[GGA-PBEsol] Br1 Ca1 O6 Tl1 in P312: minimum optical phonon frequency ω_min at the Γ point (imaginary modes negative) = 26.47 1/cm
[r²SCAN] Co3 Ga1 Sc2 in R-3m, -1% axial strain in the [1-100] direction: minimum optical phonon frequency ω_min at the Γ point (imaginary modes negative) = 84.64 1/cm
[MACE-MPA-0 (machine-learned potential)] Co4 Rh1 Zr1 in F-43m: minimum optical phonon frequency ω_min at the Γ point (imaginary modes negative) = 95.03 1/cm
[PET-OMat-S (machine-learned potential)] Cd1 Sb1 Sc1 Te1 in R3m: minimum optical phonon frequency ω_min at the Γ point (imaginary modes negative) = 20.63 1/cm
[r²SCAN] Rh9 Sb2 Ti1 in P-3m1: minimum optical phonon frequency ω_min at the Γ point (imaginary modes negative) = 80.01 1/cm
[PET-OMat-S (machine-learned potential)] Al4 N1 P1 Sb2 in Amm2: minimum optical phonon frequency ω_min at the Γ point (imaginary modes negative) = 60.23 1/cm
[SevenNet-l3i5 (machine-learned potential)] Al1 Fe4 Si2 V1 in R-3m, (10-10) biaxial strain, ε = -1.5%: minimum optical phonon frequency ω_min at the Γ point (imaginary modes negative) = 130.8 1/cm
[GGA-PBEsol] Ga2 Ge1 Mn2 in P-3m1: minimum optical phonon frequency ω_min at the Γ point (imaginary modes negative) = 73.37 1/cm
[r²SCAN] ilmenite-type LiNbO3 in R-3, +1% biaxial strain in the (0001) plane: minimum optical phonon frequency ω_min at the Γ point (imaginary modes negative) = 171.8 1/cm, mean high-frequency relative permittivity = 4.144, long-wavelength index of refraction (isotropic average) = 2.036, refractive index difference ne − no = -0.394 [experiment: unstrained LiNbO3 (R3c): electronic permittivity 4.5 (single crystal, at 1060 nm, square of refractive index at 1.06 um), refractive index 2.272 (single crystal, at 700 nm), size of the birefringence 0.09 (single crystal, at 589 nm)]
[GGA-PBEsol] LaBiO2Cl2 in P4mm: minimum optical phonon frequency ω_min at the Γ point (imaginary modes negative) = 71.42 1/cm, mean high-frequency relative permittivity = 5.420, mean κ_lat (T = 300 K) = 3.028 W/(m·K), lattice thermal conductivity κ⊥ (normal to c) at room temperature = 3.920 W/(m·K), c-axis κ_lat at room temperature = 1.243 W/(m·K), direction-averaged lattice contribution to the thermal conductivity at room temperature with every element isotopically pure = 3.051 W/(m·K)
[GGA-PBEsol] C4 Hf2 Si1 Ti1 in P3m1: minimum optical phonon frequency ω_min at the Γ point (imaginary modes negative) = 45.75 1/cm
[PBEsol+D3(BJ)] Ba2MgH6 in Fm-3m: minimum optical phonon frequency ω_min at the Γ point (imaginary modes negative) = 108.0 1/cm, mean high-frequency relative permittivity = 5.125, long-wavelength index of refraction (isotropic average) = 2.264, refractive index difference ne − no = 0.000
[r²SCAN+D3(BJ)] SbF₃ (antimony trifluoride) in Ama2, 0.5 GPa: minimum optical phonon frequency ω_min at the Γ point (imaginary modes negative) = 63.21 1/cm
[PBEsol+D3(BJ)] Cl2 K1 in I4/mmm, with the lattice vectors of RbCl₂: minimum optical phonon frequency ω_min at the Γ point (imaginary modes negative) = 23.98 1/cm
[EAM (force field)] Ag2 Mg1 Pd3 in P-3m1: minimum optical phonon frequency ω_min at the Γ point (imaginary modes negative) = 55.99 1/cm
[PET-OMat-S+D3(BJ) (machine-learned potential)] O4 Sb1 Sc1 in Cmmm: minimum optical phonon frequency ω_min at the Γ point (imaginary modes negative) = 55.26 1/cm, mean κ_lat (T = 300 K) = 29.00 W/(m·K), direction-averaged lattice contribution to the thermal conductivity at room temperature with every element isotopically pure = 29.16 W/(m·K)
[PET-MAD-S 1.6 (machine-learned potential)] Ge8 Si1 Sn3 in P3m1, +6.75% shear deformation between [11-20] and [0001]: minimum optical phonon frequency ω_min at the Γ point (imaginary modes negative) = 33.27 1/cm
[GGA-PBEsol] chalcopyrite AgInSe2 in I-42d: minimum optical phonon frequency ω_min at the Γ point (imaginary modes negative) = 26.08 1/cm
[r²SCAN] CdNiOS in P4/nmm: minimum optical phonon frequency ω_min at the Γ point (imaginary modes negative) = 36.63 1/cm
[PET-OMat-S (machine-learned potential)] Al1 Ir1 Li1 Ta1 in F-43m: minimum optical phonon frequency ω_min at the Γ point (imaginary modes negative) = 170.3 1/cm, mean κ_lat (T = 300 K) = 30.13 W/(m·K), direction-averaged lattice contribution to the thermal conductivity at room temperature with every element isotopically pure = 30.35 W/(m·K)
[r²SCAN] Ba4N2HBr in R-3m, -0.75% biaxial strain in the (0001) plane: minimum optical phonon frequency ω_min at the Γ point (imaginary modes negative) = 25.54 1/cm, mean high-frequency relative permittivity = 5.442, long-wavelength index of refraction (isotropic average) = 2.333
[PBEsol+U] ZnTe in F-43m, +4.5% shear strain between [001] and [110]: minimum optical phonon frequency ω_min at the Γ point (imaginary modes negative) = 177.9 1/cm
[GGA-PBEsol] Ni1 Sn2 in I4/mcm: minimum optical phonon frequency ω_min at the Γ point (imaginary modes negative) = 90.80 1/cm
[PET-OMat-S (machine-learned potential)] Cr1 F6 Y1 in R-3: minimum optical phonon frequency ω_min at the Γ point (imaginary modes negative) = 28.55 1/cm
[HSE] Mg5ZnTe6 in P-31m, +2% uniaxial strain along [0001]: minimum optical phonon frequency ω_min at the Γ point (imaginary modes negative) = 40.89 1/cm
[r²SCAN] ScPS in P4/nmm, on the lattice of ScAsS (remark: doubtful): minimum optical phonon frequency ω_min at the Γ point (imaginary modes negative) = -440.5 1/cm
[SevenNet-l3i5 (machine-learned potential)] Hf2 Hg1 Pt2 Zn1 in C2/m: minimum optical phonon frequency ω_min at the Γ point (imaginary modes negative) = 39.35 1/cm
[r²SCAN+D3(BJ)] S3 Se3 Sn1 W2 in Cm, (001) biaxial strain, ε = -0.8%: minimum optical phonon frequency ω_min at the Γ point (imaginary modes negative) = 52.76 1/cm
[PET-OMAD-S (machine-learned potential)] In7 N3 Sb4 in R3, 6 GPa: minimum optical phonon frequency ω_min at the Γ point (imaginary modes negative) = 26.37 1/cm
[vdW-DF3-opt1] AgF (silver fluoride) in P6₃/mmc: minimum optical phonon frequency ω_min at the Γ point (imaginary modes negative) = 53.50 1/cm
[r²SCAN] As2 Ca1 Cd1 Rb2 in P-4m2: minimum optical phonon frequency ω_min at the Γ point (imaginary modes negative) = 63.50 1/cm, mean κ_lat (T = 300 K) = 1.456 W/(m·K), lattice thermal conductivity κ⊥ (normal to c) at room temperature = 1.738 W/(m·K), c-axis κ_lat at room temperature = 0.892 W/(m·K), direction-averaged lattice contribution to the thermal conductivity at room temperature with every element isotopically pure = 1.466 W/(m·K)
[r²SCAN] Pt3 V5 in P-4m2: minimum optical phonon frequency ω_min at the Γ point (imaginary modes negative) = 79.25 1/cm